Compound, Space group, Case, Functional, Remark, Result, experimental value
L12 NbRu3, -, "Ta atom occupying a Nb lattice site, 1 in 8", r2SCAN+SOC, doubtful: it includes the strain energy of another functional's geometry, substitution energy E_sub -0.22 eV, -
FrCuAs (francium copper arsenide), "C2/m, monoclinic", "(010) slab, 4.1 Å film", r2SCAN, -, avg. NN distance rNN 2.710 angstrom; film thickness (nucleus to nucleus) 2.948 angstrom; shortest interatomic distance d_min 2.261 angstrom, -
Cl5NbRb2Se, "I4mm, tetragonal", "W atom occupying a Nb lattice site, 1 in 4", M08-SO, -, calculated gap between the highest occupied and lowest unoccupied levels 4.866 eV; net μ_spin per cell 1 μ_B; largest single-site spin moment (m_max) 1.071 μ_B, -
Ba-Au-Ag compound Ba5AuAg4, "P4/mmm, tetragonal", "(110) slab, 11.3 Å film", HSE06, doubtful: it includes the strain energy of another functional's geometry, surface energy σ 0.41 J/m2, -
211 MAX phase AlCHf2(10-10) slab, -, 11.2 Å film, r2SCAN, -, vacuum work function 3.87 eV, -
Ti6PtTe2 (titanium platinum telluride), "P-62m, hexagonal", "(10-10) slab, 6.2 Å film", r2SCAN, -, N(E) within ~0.2 eV of EF 1.498 states/eV per atom, -
Ag-Sn compound AgSn4, "P4/nbm, tetragonal", -, HSE06, doubtful: it includes the strain energy of another functional's geometry, E_form 0.11 eV atom⁻¹, -
indium phosphide(100) slab, "P4_2/mnm, tetragonal", 17.9 Å film, r2SCAN+D3(BJ)-ATM, -, surface energy σ 0.56 J/m2, "InP (F-43m): surface energy 0.86 J/m² ((110) face, fracture surface energy)"
MnTe2, Cmcm, "neutral C interstitial, 24-atom cell, Mn-rich", r2SCAN+rVV10, doubtful: it includes the strain energy of another functional's geometry, E_form 3.25 eV, -
Na2PtS2 (sodium platinum sulfide), "Cmc2_1, orthorhombic", "Te atom occupying a S lattice site (7-fold site), 1 in 12", r2SCAN, -, substitution energy E_sub 0.90 eV, -
ordered Ga0.5Al0.5As0.25Sb0.75, "Pm, monoclinic", "Ge atom occupying a Ga lattice site (site 4 of 4), 1 in 8", r2SCAN+SOC, doubtful: it includes the strain energy of another functional's geometry, substitution energy E_sub 1.21 eV, -
B19 TiPd, Pmma, "Nb substituting for Ti, 1 in 16", PET-MAD-S 1.6 (machine-learned potential), -, substitution energy E_sub 0.59 eV, -